formula; space group; case; method; phononic part of the thermal conductivity for heat flow along the crystallographic a axis [W/mK]; LTC along the b-axis [W/mK]; lattice part of the thermal conductivity along c [W/mK]
monoclinic CsGa3S5; P21/c, no. 14; at a temperature of 600 K; r2SCAN+rVV10; 0.38; 0.61; 0.74